First-principles data

With GGA-PBEsol, we obtain for MgCdZnO3 (P-3m1) a volume per atom of 11 A^3/atom.